Computed values

Compound  Space group  Case  Theory  Remark  Result
cubic Cu  Fm-3m  step along [1-10] on the (110) surface, vicinal (3 3 -1), 5.3 Å terraces, step height 1 ML, no reconstruction, Cu site with CN = 11 for r_cut = 3.03 Å  PBEsol  -  atomic shift from the bulk-truncated position perpendicular to the vicinal plane (positive toward the vacuum) 0.02 Å; mean signed deviation of bond lengths from their bulk values -0.3 %; occupied d-band center relative to the Fermi level -2.82 eV
amorphous InGaZnO4  -  O atom (bonded to 2 In and 2 Zn; 3.13 Å from the defect) at an O vacancy holding one H (charge -1; as H on metal; the missing O was bonded to 3 In and 1 Zn; nearest metals Zn at 1.7 Å, In at 2.0 Å, In at 2.3 Å, In at 2.3 Å and Zn at 3.0 Å)  HSE06 on r²SCAN geometries  such values missed their lab check; a learned potential made the glass; it may ionize in a larger cell; metals trap two of the electrons, and in HSE06 such forms are almost never as stable as charge +1  ¹⁷O quadrupole coupling C_Q (eQV_zz/h) -3.19 MHz